La3AsS3 (#17) | r²SCAN+rVV10 | enthalpy of formation -2.35 eV/atom
CsHf3SnSb4 (P6/mmm) | r²SCAN+rVV10 | enthalpy of formation -0.39 eV/atom
Zr-W-Tc compound ZrWTc2 (#225) | r²SCAN+rVV10 | enthalpy of formation -0.31 eV/atom
NbSBr (#44) | DFT-r2SCAN | enthalpy of formation -1.26 eV/atom
Ce2BCN (#63) | r²SCAN+rVV10 | enthalpy of formation -1.00 eV/atom
Na2MoO4 (sodium molybdenum oxide) (#62) | DFT-PBEsol | enthalpy of formation -2.06 eV/atom [measured: Na2MoO4 (Fd-3m): formation enthalpy = -1465 kJ/mol (298 K)]
BaHfCo4P4 (P4/mmm) | DFT-r2SCAN | enthalpy of formation -0.84 eV/atom
Cs2Zn5O6 (P-4m2) | r²SCAN+rVV10 | enthalpy of formation -1.51 eV/atom
TaOCl2 (#12) | r²SCAN+rVV10 | enthalpy of formation -2.16 eV/atom [measured: TaOCl2 (phase not stated): formation enthalpy = -188 kcal/mol, or -2.04 eV/atom]
ZnP2H2 (#1) | DFT-r2SCAN | enthalpy of formation -0.15 eV/atom
AcTcSi (actinium technetium silicide) (#129) | DFT-r2SCAN | enthalpy of formation -0.54 eV/atom
L12 U3Si | DFT-PBE | enthalpy of formation -0.23 eV/atom [measured: U3Si (I4/mcm): formation enthalpy = -22 kcal/mol, or -0.239 eV/atom (298 K)]
VReSi4 (vanadium rhenium silicide) (#123) | DFT-PBEsol | enthalpy of formation -0.52 eV/atom
Mg3ZnO4 (Cmmm) | DFT-r2SCAN | enthalpy of formation -2.62 eV/atom
Ni-Al compound NiAl12 (#139) | DFT-r2SCAN | enthalpy of formation -0.10 eV/atom
monoclinic AlNbO4 (#12) | r²SCAN+rVV10 | enthalpy of formation -3.13 eV/atom
UCu4Si2 (Cmmm) | DFT-r2SCAN | enthalpy of formation -0.27 eV/atom
La-Cu-Pb compound La3Cu4Pb4 (#71) | DFT-r2SCAN | enthalpy of formation -0.44 eV/atom
Zr3In (Pm-3m) | DFT-PBE | enthalpy of formation -0.25 eV/atom
Li3BiO3 (lithium bismuth oxide) (#147) | r²SCAN+D4 | enthalpy of formation -1.75 eV/atom
AcPdGe (actinium palladium germanide) (#194) | DFT-r2SCAN | enthalpy of formation -0.97 eV/atom
Ir2SiB2 (#139) | DFT-PBE | enthalpy of formation -0.23 eV/atom
CsInSiF6 (#216) | DFT-r2SCAN | enthalpy of formation -3.08 eV/atom
Ru2Os2B3 (R3m) | DFT-r2SCAN | enthalpy of formation -0.23 eV/atom